Q: What does r2SCAN+U+rVV10 give for triclinic FeH2C8O8F12 [P-1]?
A: The C44 is 4.9 GPa, the C55 is 7.2 GPa, the C66 is 11.0 GPa, the C14 is 1.8 GPa, the C15 is -1.7 GPa and the C16 is -1.4 GPa.

Task: estimate the r2SCAN result for monoclinic Co2Sr2CP2 [C2/m].
Answer: C46 8.3 GPa

Q: What does r2SCAN+rVV10 give for stage-2 lithiated graphite (LiC12)?
A: The C11 is 1047 GPa, the C12 is 170 GPa, the C13 is -6.8 GPa, the C33 is 70.0 GPa and the C44 is 3.9 GPa.

Q: What does r2SCAN give for Mg3Ir3Cu2B [P-62m]?
A: The C11 is 276 GPa, the C12 is 126 GPa, the C13 is 106 GPa, the C33 is 275 GPa and the C44 is 72.6 GPa.

Task: estimate the r2SCAN result for ScHf4TaGe4 [P4/m].
Answer: C11 272 GPa, C12 70.7 GPa, C13 94.5 GPa, C33 222 GPa, C44 106 GPa and C66 75.5 GPa

Q: What does r2SCAN+rVV10 give for monoclinic C6H13NO4 [P2/c]?
A: The C11 is 33.0 GPa, the C12 is 12.5 GPa, the C13 is 21.2 GPa, the C22 is 18.3 GPa, the C23 is 13.2 GPa and the C33 is 54.0 GPa.

Q: What does r2SCAN+rVV10 give for orthorhombic silicon monosulfide [Cmc2_1]?
A: The C11 is 180 GPa, the C12 is 15.0 GPa, the C13 is 2.6 GPa, the C22 is 26.1 GPa, the C23 is 7.2 GPa and the C33 is 102 GPa.

Task: estimate the r2SCAN result for Mg4Pd3Ga [P4/mmm].
Answer: C11 104 GPa, C12 91.5 GPa, C13 71.4 GPa, C33 109 GPa, C44 60.9 GPa and C66 54.8 GPa